Computed values

When the reaction Ru(EtCp)2 → C14H17Ru* + H* (by C-H scission; Ru(EtCp)2 = bis(ethylcyclopentadienyl)ruthenium) at a full inhibitor layer of butylphosphonic acid (bound by BuPO3H2 → PC4H10O3* + ½ H2; 5.4 per nm²), less one molecule per cell, on pristine W(110) (lateral cell area 1.48 nm², under 10 Pa of gas) is calculated with transition-state theory on optB88-vdW//r²SCAN+rVV10 (remark: not checked against measurements; an unconfirmed saddle; the reference layer relaxed to a lower form; with estimated vibrations), the Arrhenius activation energy at 250 °C, relative to the adsorbed state is 1.79 eV, the log10 of the rate constant from the adsorbed state in s⁻¹ at 250 °C is -4.6, the lg(k_rev/s⁻¹), T = 250 °C is 9.0 and the log10 of the reactive uptake coefficient at 250 °C is -16.6.
We ran PBE0-D3(BJ) on gaseous Ir(triaz)3 (triaz: 1,3-diisopropyltriazenido) and found that its min. d(Ir-N) (central atom–ligand) is 2.031 Å, its longest Ir–N distance from central atom to ligand is 2.064 Å, its intrinsic atomic orbital charge on the central Ir is 0.95 e and its Bader charge of the central Ir atom is 1.33 e.
We ran HSE06 ΔSCF on r²SCAN geometries on the metal atom (of those within 4 Å) whose 1s level changes most at interstitial H (charge +1) in InGaZnO4 in a low-density amorphous state at 5.24 g/cm³ (remark: not checked against measurements; a learned potential made the glass; some sites aren't minima in HSE06) and found that its 1σ scatter in ΔEB(Ga 2p) over 11 sites where the atom is Ga is 0.24 eV.
We ran r²SCAN ΔSCF on r²SCAN+rVV10 geometries on a C atom (in a molecule with no bond to the surface; bonded to 2 H, C and Si) of intact adsorbed (3-aminopropyl)triethoxysilane on CH3-terminated amorphous SiO2 (4.1 Si-CH3 nm⁻²) (adsorbed at an areal density of 0.69/nm²) (remark: not checked against measurements; one small patch, and a learned potential made the glass) and found that its core-level C 1s binding-energy shift (relative to C bonded to 2 H, C and Si in gaseous APTES) is -0.65 eV, its initial-state part of the C 1s shift (relative to C bonded to 2 H, C and Si in gaseous APTES) is 0.12 eV and its final-state (screening) part of the C 1s shift (relative to C bonded to 2 H, C and Si in gaseous APTES) is -0.77 eV.
When L10 AuCu (relaxed using the r2SCAN functional) is calculated with DFT-PBEsol (remark: the lattice has imaginary phonons at 295 K in one or more functionals), the ballistic conductance per unit area across the (001) plane is 0.879 ×10¹⁵ S/m², the ballistic conductance per unit area across the (100) plane is 0.983 ×10¹⁵ S/m², the ballistic conductance per unit area across the (110) plane is 0.927 ×10¹⁵ S/m², the ballistic conductance per unit area across the (101) plane is 0.904 ×10¹⁵ S/m² and the ballistic conductance per unit area across the (111) plane is 0.950 ×10¹⁵ S/m².
We ran transition-state theory on rev-vdW-DF2//r²SCAN+rVV10 on the reaction CH3* + H* → CH4(g) (recombinative desorption) at the two atoms of one dimer (Ga-CH3 and P-H) on otherwise clean GaP(001) with the (2×4) mixed-dimer reconstruction (surface supercell of 2.36 nm²) (remark: r2SCAN+rVV10 missed its lab check on barriers; a higher saddle may lie on the way; the surface rearranged as it relaxed) and found that its log₁₀ of the first-order rate constant for barrier crossing at 400 °C, in s⁻¹ is 1.8, its log₁₀ of the first-order rate constant for barrier crossing at 550 °C, in s⁻¹ is 3.9 and its log₁₀ of the first-order rate constant for barrier crossing at 700 °C, in s⁻¹ is 5.3.
We ran DFT (r2SCAN) on hydrogen interstitial at the 30° Shockley partial in cubic silicon (Si) (Fd-3m, cubic) (Burgers vector 1/6⟨112⟩, line along ⟨110⟩, glide plane (111), core structure: glide set, with its core atoms paired along the line, one defect per 15.4 Å of line) (remark: not checked against measurements) and found that its Fermi level above the bulk VBM at which the defect at the core changes between charge states +1 and 0 is 0.43 eV, its Fermi level above the bulk VBM at which the defect at the core changes between charge states 0 and -1 is 0.66 eV and its ε(+1/-1) − E_VBM in the bulk is 0.56 eV.
When F⁻ formation from gaseous HOF by electron-induced ion-pair dissociation, leaving OH⁺ is calculated with CCSD(T)//ωB97X-D3(BJ) (remark: not checked against measurements), the 0 K thermochemical threshold energy is 11.57 eV.
When polar orthorhombic HfO2 with C substituting for 3.12% of the cations (stress-free, one SQS (Hf31CO64), homogeneous switching, polar layers become spacers and spacers become polar) is calculated with DFT-PBEsol (remark: not checked against measurements), the transition-state energy for polarization switching, relative to the initial polar state is 101.6 meV per formula unit, the end-point energy difference of the switching path (final minus initial) at fixed dopant arrangement is 59.3 meV per formula unit and the Ps along c (ΔP/2) is 48.1 μC/cm².
We ran r²SCAN+rVV10 on Pmn21-HfO2 (polar orthorhombic) as a freestanding (010) slab 8 cation layers thick (clean slab, indexed to a 3.4 × 5.1 × 3.8 Å bulk cell) (remark: not checked against measurements; it may have no barrier to the lower form; only metastable) and found that its layer-averaged bond length for cation layer 1 (layer 1 outermost, both faces averaged) is 2.061 Å, its layer-averaged bond length for cation layer 2 (layer 1 outermost, both faces averaged) is 2.105 Å, its layer-averaged bond length for cation layer 3 (layer 1 outermost, both faces averaged) is 2.121 Å and its layer-averaged bond length for cation layer 4 (layer 1 outermost, both faces averaged) is 2.125 Å.
When a cluster of 6 Co atoms on the bare MgO(100) surface (minimum-energy configuration found, non-reacted with the surface) is calculated with rev-vdW-DF2 (remark: the same calculation in r2SCAN+rVV10 missed its lab check), the binding energy per atom relative to isolated adatoms (positive = bound) is 1.87 eV, the adatom detachment energy (one atom, final state an isolated adatom) is 3.06 eV, the formation energy per metal atom (reference: bulk metal) is 1.98 eV, the cohesive energy per atom of the adsorbed cluster, including its bonding to the surface, vs. free atoms (positive = bound) is 3.19 eV, the energy cost of dividing into two surface-bound clusters with 4 and 2 atoms is 3.07 eV and the energy cost of dividing into two surface-bound clusters with 3 and 3 atoms is 3.26 eV.
We ran a collision-limit estimate on r²SCAN-D4//PBE0-D3(BJ) on the gas-phase reaction [AgCl]2 → 2 AgCl (remark: not checked against measurements) and found that its maximum possible log10 k∞ at 200 °C, k∞ in s⁻¹ is -3.8, its maximum possible log10 k∞ at 300 °C, k∞ in s⁻¹ is -0.2 and its maximum possible log10 k∞ at 400 °C, k∞ in s⁻¹ is 2.3.
We ran DFT-PBEsol on adsorbed atomic Cl on the (0001) surface of Ru (P63/mmc) (unreconstructed, with the A step (close-packed, with a square microfacet), on the vicinal (01-19) surface with terraces 10.5 Å wide on average, between A and B steps in turn, one Cl per 8.1 Å of step, with Cl at the step, in an fcc hollow, bonded to 1 Ru of the step's foot and 2 Ru of the terrace) and found that its vertical distance above the unrelaxed step edge is -0.26 Å, its Δx from the unrelaxed step edge (+x towards the lower terrace) is 3.19 Å and its shortest Cl-Ru interatomic distance is 2.44 Å.
When the reaction Ti(C2H5)CpCl2* → Ti(C2H4)CpCl2* + H* on Al-terminated Al3Ti(110) is calculated with harmonic transition-state theory on r²SCAN+rVV10//rev-vdW-DF2 (remark: the same calculation in rev-vdW-DF2 missed its lab check on barriers; a bond is so stretched that an adsorbate may be little more than its pieces; may include the slab's own magnetism; the barrier may be too low, as DFT didn't follow the whole path; the barrier may be far too high, as the path may not begin at the reactant's lowest pose), the log₁₀ of the forward rate constant kf (s⁻¹) at 200 °C is 3.5, the log₁₀ of the forward rate constant kf (s⁻¹) at 300 °C is 5.0 and the log₁₀ of the forward rate constant kf (s⁻¹) at 400 °C is 6.2.
When dissociative electron attachment to gas-phase TeHI yielding TeH⁻ + I is calculated with CCSD(T)//ωB97X-D3(BJ) (remark: not checked against measurements), the 0 K thermochemical threshold energy is -0.49 eV.
We ran PBE0-D3(BJ)//ωB97X-D3(BJ) on the gas-phase dissociative ionization e⁻ + V(O)Me → VMe⁺ + O + 2 e⁻ (remark: not checked against measurements; a structure keeps a stray imaginary mode) and found that its 0 K thermochemical threshold energy is 12.97 eV.
We ran DFT (r2SCAN) on Al on Zr's site next to interstitial H in monoclinic ZrO2 (P21/c) (charge 0, C1 symmetry, atom: the defect's Al, with 6 O and 1 H as neighbours) and found that its on-site force constant along the stiffest axis (all other atoms fixed) is 17.7 eV/Å², its self-force constant along the middle principal axis with the rest of the lattice frozen is 12.5 eV/Å² and its on-site IFC (softest axis, other atoms fixed) is 12.0 eV/Å².
We ran DFT (r2SCAN) on the L12 Al3Sc Σ5 (310)[001] symmetric tilt boundary with Ti replacing Sc (1.89 solute atoms/nm²) and found that its d_min(Ti-Al) is 2.77 Å, its d_min(Ti-Sc) is 3.38 Å and its extra boundary-normal displacement of the grains compared with the clean boundary (positive = expansion) is -0.06 Å.
We ran CCSD(T)//ωB97X-D3(BJ) on the gas-phase ion-pair formation e⁻ + AsClBr → AsBr⁺ + Cl⁻ + e⁻ (remark: not checked against measurements) and found that its 0 K thermochemical threshold energy is 8.25 eV.
When an O atom (bonded to 3 Cu of the surface) of reacted N2O (split into N2 (on Cu) and O (on Cu)) on bare Cu(111) (coverage 1.14 per nm²) is calculated with RPBE ΔSCF on r²SCAN+rVV10 geometries (remark: not checked against measurements; other products may be lower), the O 1s binding energy shift relative to O bonded to N in gas-phase N2O (work function of the adsorbate-free surface added) is -8.19 eV.
When an interstitial O2 molecule in amorphous In-Ga-Zn oxide (In:Ga:Zn = 3:1:2) (at a site beside a void where it rests at charge 0 as a triplet O2 molecule, with O bonded to In at 2.64 Å, and O bonded to In at 2.53 Å, In at 2.59 Å) is calculated with HSE06 (relaxed in HSE06) (remark: a learned potential made the glass; not checked against measurements, and a related check on crystals missed; one site in one model), the effective correlation energy U is 0.13 eV.
When gaseous Sb(SiMe3)⁺ (doublet, rearranged, cation of: (trimethylsilyl)antimony) is calculated with ωB97M-V//ωB97X-D3(BJ), the ΔE_elec (quartet − doublet) is 0.27 eV.
When non-polar orthorhombic (Pbcn) HfO2 with Sn on 12.5% of the cation sites (stress-free, one quasi-random Hf28Sn4O64 cell) is calculated with HSE06 on r²SCAN+rVV10 geometries (remark: not checked against measurements), the total energy difference with respect to the polar Pca2_1 polymorph is -50.6 meV per formula unit.
We ran r²SCAN+rVV10 on substitutional Zr on the In site in cubic AlIn3As4 (P-43m, cubic) (alloy with ordered site occupancies) and found that its zirconium Bader net charge at a total defect charge of +1 is 1.81 e.
We ran LAK + Boltzmann transport with a constant mean free path on hexagonal OsHfP (P-62m, hexagonal) (relaxed using the r2SCAN functional) (remark: the same calculation in r2SCAN missed its lab check; a component's sign depends on the scattering that is assumed; so anisotropic that a polycrystal's value can lie far from the mean) and found that its initial slope dρ_H/dB of the ordinary Hall resistivity for B ∥ a at 295 K (negative if electron-like) is 0.970 ×10⁻¹⁰ m³/C, its weak-field ordinary Hall constant at 295 K for a c-axis field (positive if hole-like) is 16.2 ×10⁻¹⁰ m³/C and its ordinary ⟨RH⟩ (295 K, B → 0, orientation average) is 6.05 ×10⁻¹⁰ m³/C.
When the reaction Mo(N(CH3)2)4* → Mo(CH3NCH2)(N(CH3)2)3* + H* on Mo(111) is calculated with harmonic transition-state theory on RPBE//rev-vdW-DF2, the log₁₀ of the forward rate constant kf (s⁻¹) at 200 °C is 11.7, the log₁₀ of the forward rate constant kf (s⁻¹) at 300 °C is 11.8, the log₁₀ of the forward rate constant kf (s⁻¹) at 400 °C is 11.9, the log10 of the reverse reaction rate per site in s⁻¹ at unit coverages and 300 °C is 4.5 and the reactive sticking coefficient at 300 °C (log10) is -6.5.
We ran transition-state theory on optB88-vdW//r²SCAN+rVV10 on butanal adsorbed on amorphous Si3N4 with 4.3 NH2 and 4.3 NH per nm² (1.16 nm² cell) (remark: not checked against measurements; one patch of a glass that a learned potential made; the slab has a lower form) and found that its Arrhenius E_des for intact molecular desorption at 250 °C is 0.68 eV, its lg(k_des/s⁻¹), molecular desorption, T = 150 °C is 8.8, its lg(k_des/s⁻¹), molecular desorption, T = 250 °C is 10.4, its lg(k_des/s⁻¹), molecular desorption, T = 350 °C is 11.4 and its lg(k_des/s⁻¹), molecular desorption, T = 450 °C is 12.2.
We ran PBE0-D3(BJ)/SMD//B3LYP-D4 with 12 explicit outer waters on the aqueous equilibrium [Cu(H2O)4]⁺ + C3H3N2⁻ ⇌ [Cu(C3H4N2)(OH)] + 3 H2O (ligand, in any protonation state: imidazole) (remark: the same calculation in ωB97M-V/SMD missed its lab check; the method's mean absolute error on like measurements is 2.2 log units) and found that its binding constant expressed as log10 K at 25 °C is 13.2.
We ran ωB97M-V//ωB97X-D3(BJ) on the gas-phase dissociative ionization e⁻ + RuH(PF3)2 → Ru(PF3)2⁺ + H + 2 e⁻ (remark: not checked against measurements) and found that its 0 K thermochemical threshold energy is 9.91 eV.
When a free-standing (0001) film of 4 cation layers cut from layered hexagonal (P63/mmc) AlN (indexed on a 3.3 × 3.3 × 4.1 Å cell, bare) is calculated with r²SCAN+rVV10 (remark: not checked against measurements), the surface energy σ (mean of both faces) is 1.17 J/m², the energy above the bulk wurtzite phase (P63mc) is 554.4 meV per cation, the energy of the crystal that it was cut from relative to the bulk wurtzite (P63mc) phase is 211.8 meV per cation and the size of the vacuum-level shift from one face to the other is 0.00 eV.
When dicobalt hexacarbonyl tert-butylacetylene adsorbed on Si0.5Ge0.5(100)-(2×1), with one H on each dimer atom (molecularly adsorbed at 0.41 per nm²) is calculated with RPBE-D3//r²SCAN+rVV10 (remark: not checked against measurements; one random arrangement of the alloy), the adsorption energy, negative when adsorption is favourable is -0.53 eV.
When an isolated pair of neutral Mg and Cr atoms (lowest electronic state found, classical scattering by the repulsive part of the potential, by centre-of-mass energy) is calculated with scalar-relativistic LDA (remark: not checked against measurements), the MTCS at 100 eV is 2.97 Å², the MTCS at 300 eV is 1.62 Å², the MTCS at 1000 eV is 0.732 Å² and the MTCS at 3000 eV is 0.333 Å².